Q: What does DFT (PBEsol) give for the Cd_Al defect in Ti₂GaAl (Pmmm) (doped with 12.5% cadmium)?
A: The DOS within ~0.4 eV of EF is 0.829 states/eV per atom.

Q: What does r2SCAN+D4 give for In₂Ga₃AlSb₆ (Cm) (remark: doubtful: the gap is so narrow that the bands may be inverted)?
A: The hole effective mass (harmonic mean over directions) is 0.086 m0.